First-principles data

- Sb4S3SeTe2 (space group #6), atomically thin sheet, 1-layer: DFT (LDA) computed smallest valence-to-conduction band gap at the same k-point 0.947 eV
- wurtzite CdTe (10-10), 8.1 Å slab: DFT (LDA) (remark: doubtful: it includes the strain energy of another functional's geometry) E_surf 0.29 J/m^2
- TaWS4 (space group #187), neutral F in an interstitial position (F_i), 24-atom simulation cell: PBE+D3(BJ) (remark: doubtful: a label or description may not fit the structure that was computed) maximum host-atom displacement 0.651 Å
- Sn6Al2Si13Ge21 (space group #8), two dopants in close proximity: AM05 (remark: doubtful: it includes the strain energy of another functional's geometry) pair interaction energy (negative = attractive) 0.372 eV
- C, substitutional O impurity (OC) in a sheet, 1/32 substitution: DFT-r2SCAN lattice parameter along the a axis 2.458 Å, vertical height h between the lowest and highest atoms 0.000 Å, average distance from the dopant site to its 3 nearest neighbors 1.484 Å, change in the in-plane area per atom -0.007 %
- NbMoSe2S2 (space group #187): PBE+D3(BJ) lattice parameter along the a axis 3.278 Å, c-axis lattice parameter 12.36 Å
- A-type Lu2O3 (space group P-3m1), (0001) surface, 17.2 Å film: WC electron affinity χ 2.75 eV [experiment: Lu2O3 (Ia-3): electron affinity = 2 eV]
- NiCuAl2 (110) (space group #123), 8.3 Å slab: DFT-PBE average nearest-neighbour interatomic distance 2.493 Å, extent of the slab's atomic coordinates along the surface normal 6.392 Å, shortest interatomic distance 2.411 Å
- In3GaP4 (space group #38): DFT-PBEsol cell volume per atom 24.0 Å3/atom
- TiTaRu2 (space group #123): DFT-PBEsol lattice parameter along the a axis 3.073 Å, c-axis lattice parameter 6.255 Å, mass density 12.12 g/cm3, average nearest-neighbour interatomic distance 2.660 Å, shortest interatomic distance 2.643 Å
- ZnSiN2 (space group #160), neutral Zn vacancy (VZn), 28-atom simulation cell: DFT-PBE (remark: doubtful: the moment doesn't fit the electron count, so bands are partly filled on this k-mesh) total spin moment ms of the cell 0.999 Bohr magnetons, largest atomic spin magnetic moment 0.168 Bohr magnetons
- ZnCdTe2 (space group #123): PET-OMAD-S (machine-learned potential) cell volume per atom 25.0 Å3/atom
- ScAl3O6 (space group #146): MACE-MPA-0 (machine-learned potential) transverse elastic wave velocity in the polycrystal 5.368 km/s, θD from the mean sound velocity 841.1 K
- Ga2AsBr (space group #31): DFT-r2SCAN highest zone-center phonon frequency of the computed cell 301.1 cm⁻¹
- GaAlS3 (010) (space group #9), 12.8 Å slab: HSE06@PBE computed band gap 3.21 eV
- ZrCuSi2 (space group #129): CHGNet 0.3.0 (machine-learned potential) cell volume per atom 15.5 Å3/atom